r2SCAN meta-GGA predicts that lithium strontium manganese nitride (LiSr2MnN4) (P21, no. 4) has a heat of formation of -0.7 eV atom⁻¹.
r2SCAN meta-GGA predicts that chalcopyrite CdSiAs2 (I-42d) has a heat of formation of -0.2 eV atom⁻¹. Measurements on CdSiAs2 (I-42d) find a formation enthalpy of -74.5 kJ/mol.
r2SCAN meta-GGA gives FeCo2Ni2Al3 intermetallic (Fmmm, no. 69) a heat of formation of -0.5 eV atom⁻¹.
r2SCAN+U+rVV10 gives MnZrBr6 (P-31c) a heat of formation of -1.5 eV atom⁻¹.
r2SCAN+rVV10 predicts that OsC2O2Cl2 (C2/c, no. 15) has a heat of formation of -0.9 eV atom⁻¹.
r2SCAN meta-GGA predicts that ThGe2O6 (C2/m) has a heat of formation of -2.6 eV atom⁻¹.
r2SCAN meta-GGA gives iridium thallium germanide (IrTlGe4) (I4/mcm, no. 140) a heat of formation of 0.0 eV atom⁻¹.
r2SCAN+U gives calcium ferrite (CaFe2O4) (P21, no. 4) a heat of formation of -2.1 eV atom⁻¹. As measured, CaFe2O4 (Pnma) has a formation enthalpy of -1530.9 kJ/mol (298 K).
r2SCAN+U predicts that calcium iron oxide (Ca4FeO5) (C2/m, no. 12) has a heat of formation of -2.9 eV atom⁻¹.
r2SCAN meta-GGA predicts that cerium platinum boride (CePt3B) (P4mm, no. 99) has a heat of formation of -1.0 eV atom⁻¹.
r2SCAN+rVV10 gives IO2 (C2) a heat of formation of -0.1 eV atom⁻¹.
r2SCAN meta-GGA gives RbSrF3 (R-3) a heat of formation of -3.6 eV atom⁻¹.
r2SCAN+U predicts that Fe7O9F3 (P1, no. 1) has a heat of formation of -1.9 eV atom⁻¹.
r2SCAN0 gives sodium gallium fluoride (NaGaF4) (I41/a, no. 88) a heat of formation of -3.0 eV atom⁻¹.
r2SCAN+U predicts that cesium potassium vanadium fluoride (CsKV2F6) (P63/mmc, no. 194) has a heat of formation of -3.0 eV atom⁻¹.
DFT (PBE) predicts that YAu3 intermetallic (P63/mmc, no. 194) has a heat of formation of -0.7 eV atom⁻¹.